Calculated properties

## orthorhombic HfAg2BaSe4 (I222)
r2SCAN results
Debye temperature (elastic): 146.5 K

## rhombohedral sodium hydrogen sulfide (R3m)
PBEsol results
volume per atom: 17 Å³ per atom